RPBE predicts that Zn diffusion along the Σ5 twist grain boundary on the (001) plane of fcc Cu (remark: the same calculation in r2SCAN missed its lab check) has a substitutional Zn energy relative to the most stable Zn site there of 0.00 eV, an energy of the Zn_Cu–V_Cu pair relative to the most stable Zn state there of 0.45 eV and an energy of the Zn interstitial/interstitialcy relative to the lowest-energy Zn configuration there of 0.56 eV.